Calculated properties

| Formula | Space group | Method | Result |
|---|---|---|---|
| ScRh$_3$ | I4/mmm | r2SCAN | Bader volume averaged over Sc sites 9.2 Å3; Bader volume averaged over Rh sites 16.7 Å3 |
| Y$_2$CoO$_5$ | Pnma | r2SCAN+U | Bader volume averaged over Y sites 12.4 Å3; Bader volume averaged over Co sites 8.3 Å3; Bader volume averaged over O sites 14.3 Å3 |